Computed values

* CaB₂TeO₆ (R3̄, no. 148): r²SCAN + spin-orbit coupling valence spin splitting 0.00 meV, valence spin splitting coefficient α 0.00 eV Å, conduction spin splitting 0.00 meV, conduction spin splitting coefficient α 0.00 eV Å
* Mg₂NH (I4₁/amd, no. 141): r²SCAN + spin-orbit coupling valence spin splitting 0.00 meV, valence spin splitting coefficient α 0.00 eV Å, conduction spin splitting 0.00 meV, conduction spin splitting coefficient α 0.00 eV Å
* C26H16N8O2 (P-1): r²SCAN + spin-orbit coupling valence spin splitting 0.00 meV, valence spin splitting coefficient α 0.00 eV Å, conduction spin splitting 0.00 meV, conduction spin splitting coefficient α 0.00 eV Å
* Nb₃SIBr₃Cl₃ (P3m1, no. 156): r²SCAN + spin-orbit coupling valence spin splitting 16 meV, valence spin splitting coefficient α 0.07 eV Å, conduction spin splitting 0.00 meV
* HgHfCl₆ (R3̄, no. 148): r²SCAN + spin-orbit coupling valence spin splitting 0.00 meV, valence spin splitting coefficient α 0.00 eV Å, conduction spin splitting 0.00 meV, conduction spin splitting coefficient α 0.00 eV Å
* NaLiCeS₃ (P2₁/m, no. 11): r²SCAN + spin-orbit coupling valence spin splitting 0.00 meV, valence spin splitting coefficient α 0.00 eV Å, conduction spin splitting 0.00 meV, conduction spin splitting coefficient α 0.00 eV Å
* C₁₄H₁₄N₂O (P1̄, no. 2): r²SCAN + spin-orbit coupling valence spin splitting 0.00 meV, valence spin splitting coefficient α 0.00 eV Å, conduction spin splitting 0.00 meV, conduction spin splitting coefficient α 0.00 eV Å
* Ca2AlO3Cl (P4/nmm): r²SCAN + spin-orbit coupling valence spin splitting 0.00 meV, valence spin splitting coefficient α 0.00 eV Å, conduction spin splitting 0.00 meV, conduction spin splitting coefficient α 0.00 eV Å
* ZnBeS₂ (P3m1, no. 156): r²SCAN + spin-orbit coupling valence spin splitting 0.00 meV, conduction spin splitting 1 meV
* K₃GaS₃ (P2₁/c, no. 14): r²SCAN + spin-orbit coupling valence spin splitting 0.00 meV, valence spin splitting coefficient α 0.00 eV Å, conduction spin splitting 0.00 meV, conduction spin splitting coefficient α 0.00 eV Å
* CaTi₂O₅ (Cmcm, no. 63): r²SCAN + spin-orbit coupling valence spin splitting 0.00 meV, valence spin splitting coefficient α 0.00 eV Å, conduction spin splitting 0.00 meV, conduction spin splitting coefficient α 0.00 eV Å
* Rb3Tl3CdBr8 (R-3m): r²SCAN + spin-orbit coupling valence spin splitting 0.00 meV, valence spin splitting coefficient α 0.00 eV Å, conduction spin splitting 0.00 meV, conduction spin splitting coefficient α 0.00 eV Å